First-principles data

Calculations on the clean W(100) surface after uptake of 15.0 F atoms/nm² (0.80 nm² slab cell) with r2SCAN+rVV10 (remark: from a provisional projection; r2SCAN+rVV10's magnetism here may be an artefact) yield an arithmetic mean of the F-W ICOHP over added F atoms bonded to 2 W of -3.10 eV and a mean ICOBI per F–W bond, added F with 2 W neighbours of 0.33.